DFT results

Within DFT (r2SCAN), the (110) surface of Mg-Sc-Zn compound Mg2ScZn in P4mm (film 4.4 angstroms in thickness) is found to have a work function of 3.47 eV.

Within hybrid DFT (HSE06), the (10-10) surface of magnesium copper phosphide MgCuP in P-62m (film 16.3 angstroms in thickness) is found to have an ionization potential of 3.12 eV.

Within DFT (r2SCAN), Zr3Pd4Ge2Si2 in C2/m is found to have a DOS within ~0.4 eV of EF of 0.334 states/eV per atom.

A neutral Zr-on-Sc antisite (site 3 of 4) in Sc9ZrAl2 in P4/mmm (24-atom cell, from the pure elements) was studied in vdW-DF-cx (remark: doubtful: it includes the strain energy of another functional's geometry), where its formation energy E_f equals 0.05 eV.

the (001) CsAgTeS3 surface in P2_1/c (film 4.1 angstroms in thickness) was studied in HISS+SOC, where its EA equals 3.66 eV.

Within hybrid DFT (HSE06), Si_Mg in wolframite-type MgMoO4 (1 out of 4) is found to have a unit cell dimension a of 4.566 Å, a lattice constant b of 5.621 Å, a lattice constant c of 4.878 Å, a mean distance between the dopant and its 6 nearest neighbours of 1.863 Å and a relative change in mean atomic volume of -3.852 %.

Within rev-vdW-DF2, a 2D form of MoSeTe in P6_3mc (2-layer stack) (remark: doubtful) is found to have an effective mass of electrons of 0.65 m₀.

Within HLE17, neutral V_Y (site 2 of 2) in yttrium scandium indium nitride Y2ScInN4 in C2/m (simulation box of 32 atoms) is found to have a calculated widest DOS gap near the Fermi level EF of 0.903 eV and a calculated gap between the highest occupied and lowest unoccupied levels of 0.000 eV.

Within RS-DDH, neutral V_Cl in InSbCl6 in P312 (simulation box of 24 atoms) is found to have a calculated gap between the highest occupied and lowest unoccupied levels of 2.193 eV, a net magnetic moment of the simulation cell (spin only) of 1 μ_B and a max. atomic spin moment ms of 0.265 μ_B.

The (0001) surface of cobalt selenide Co2Se3 in R-3c (film 5.2 angstroms in thickness) was studied in DFT (r2SCAN) (remark: doubtful), where its work function equals 5.55 eV.

the palladium gold silicide Pd2AuSi4 in R-3m was studied in DFT (r2SCAN), where its formation enthalpy equals -0.15 eV/atom.

A sheet of ZrTi2Sn2Se10 in C2/m (2 layers) was studied in DFT (LDA), where its ionization potential equals 5.73 eV.